Simulation summary

Calculations on orthorhombic O4Sc4SeTe (space group Cmmm) with PBE (remark: doubtful) yield an electron effective mass of 2.04 m0. With r2SCAN, we obtain for tetragonal CGeSi2 (space group I-42d) (+2% biaxial strain in the (001) plane, other dimensions held) an electron effective mass of 0.26 m0. With PBE+D3(BJ), we obtain for BiSb3S6 (space group R3m) (remark: doubtful: the gap is so narrow that the bands may be inverted) an electron effective mass of 0.19 m0. With PBEsol, we obtain for KNCO (space group R3m) an electron effective mass of 0.67 m0. Calculations on trigonal C2SiTi (space group P3m1) with LDA (remark: doubtful) yield an electron effective mass of 0.77 m0. Calculations on rhombohedral CdMgS5Zn3 (space group R3m) with PBE yield an electron effective mass of 0.17 m0. Calculations on wurtzite MgO (space group P63mc) (+1% biaxial strain in the (11-20) plane) with r2SCAN yield an electron effective mass of 0.36 m0. With PBE, we obtain for rhombohedral Ba2BiO6Ta (-2% uniaxial strain along [1-100]) (remark: doubtful: the cells may differ in a second way, such as a distortion that only some of them made, so their differences needn't come from the stated change) an electron effective mass of 0.50 m0. With LDA, we obtain for monoclinic Br6PbRb2Sr (space group P21/c) (-3.6% uniaxial strain along [100], other dimensions held) an electron effective mass of 0.37 m0. Calculations on monoclinic N2OSiZr (space group Cm) with PBE yield an electron effective mass of 1.27 m0. With r2SCAN, we obtain for tetragonal CaO6PbZr2 (space group P4/mmm) an electron effective mass of 0.70 m0. With PBE, we obtain for Sn4S5Se3 (space group R3m) (+1.6% biaxial strain in the (0001) plane) an electron effective mass of 0.36 m0. Calculations on orthorhombic GeO4Te (space group Cmmm) (at 20 GPa) with PBE yield an electron effective mass of 0.81 m0. With PBE, we obtain for monoclinic AlGa2N3 (space group Cm) (-4.5% biaxial strain in the (100) plane) an electron effective mass of 0.23 m0. With PBE+D3(BJ), we obtain for monoclinic AsBrZn2 (space group P2) (+1.6% biaxial strain in the (001) plane, other dimensions held) an electron effective mass of 0.09 m0. With PBEsol, we obtain for orthorhombic PZT 50/50 (space group Imm2) (remark: doubtful: the cell's symmetry or starting geometry may have kept it from a lower structure) an electron effective mass of 0.82 m0. Calculations on orthorhombic BaO6Sc2Ti (space group Imm2) with PBEsol yield an electron effective mass of 3.29 m0. Calculations on Pb2TiSnO6 (space group P4/mmm) (on the lattice of Ca2TiSnO6) with PBEsol (remark: doubtful) yield an electron effective mass of 0.68 m0. With PBEsol, we obtain for monoclinic ordered Sc0.75In0.25N (space group C2/m) (-0.5% biaxial strain in the (001) plane) an electron effective mass of 0.35 m0. Calculations on orthorhombic B7GaN8 (space group Imm2) with r2SCAN+D4 yield an electron effective mass of 0.63 m0. Calculations on monoclinic ordered Sn0.625Ge0.375O (space group Cm) (at 0.5 GPa) with LDA yield an electron effective mass of 0.35 m0. Calculations on tetragonal ordered Sn0.5Si0.5O2 (space group P-421m) with r2SCAN yield an electron effective mass of 0.31 m0. With PBE+D3(BJ), we obtain for rock-salt RbCl (space group Fm-3m) an electron effective mass of 0.43 m0. In experiments on it, the electron mass is 1 m_e (polaron mass, low magnetic field, approximate, cyclotron resonance). With PBE, we obtain for rhombohedral ordered Ge0.125Si0.875 (space group R3m) (-2.25% biaxial strain in the (0001) plane) an electron effective mass of 0.28 m0.